DFT results

We ran PET-OMAD-S (machine-learned potential) on a (11-20)-oriented wurtzite indium antimonide surface (P6<sub>3</sub>mc, No. 186) (d<sub>slab</sub> = 6.9 Å) and found that its surface energy is 0.39 J m-2. When a (010)-oriented dimolybdenum carbide surface (Pbcn, No. 60) (d<sub>slab</sub> = 12.1 Å) is calculated with GGA-PBEsol (remark: doubtful: it includes the strain energy of another functional's geometry), the surface energy is 3.43 J m-2. We ran LDA on a (11-20)-oriented MnCrTe<sub>2</sub> surface (R3m, No. 160) (d<sub>slab</sub> = 8.9 Å) (remark: doubtful: it includes the strain energy of another functional's geometry) and found that its surface energy is 0.22 J m-2. We ran PET-MAD-S 1.6 (machine-learned potential) on a (110)-oriented ZrHfN<sub>2</sub> surface (P4/mmm, No. 123) (d<sub>slab</sub> = 4.6 Å) and found that its surface energy is 1.56 J m-2. We ran AM05 on a (10-10)-oriented NiAs-type magnesium telluride surface (d<sub>slab</sub> = 11.0 Å) and found that its surface energy is 0.51 J m-2. We ran r²SCAN on a (010)-oriented BiInAg surface (Imm2, No. 44) (d<sub>slab</sub> = 10.6 Å) (remark: doubtful: it includes the strain energy of another functional's geometry) and found that its surface energy is 0.45 J m-2. When a (0001)-oriented lutetium surface (P6<sub>3</sub>/mmc, No. 194) (d<sub>slab</sub> = 8.0 Å) is calculated with r2SCAN+D3(BJ) (remark: doubtful: it includes the strain energy of another functional's geometry), the surface energy is 1.44 J m-2. We ran LDA on a (11-20)-oriented AlSc<sub>3</sub>N<sub>4</sub> surface (R-3m, No. 166) (d<sub>slab</sub> = 7.8 Å) (remark: doubtful: it includes the strain energy of another functional's geometry) and found that its surface energy is 3.09 J m-2.